Simulation summary

When LaNaOS in No. 129 is calculated with PBE (remark: without LO-TO splitting), the highest optical phonon frequency at Γ is 464 1/cm.

We ran PBEsol on PtRhCo2 in R-3m and found that its atomic volume is 13 Å³ per atom.

We ran PBEsol on ordered In0.5Ga0.5N in No. 156 (+1.2% shear strain between [0001] and [1-100]) and found that its lowest zone-center optical phonon frequency (negative if imaginary) is 105.4 1/cm.

We ran rigid-ion Morse (force field) on ordered Sn0.25Si0.75O2 in No. 5 and found that its bulk modulus B0 is 10 GPa.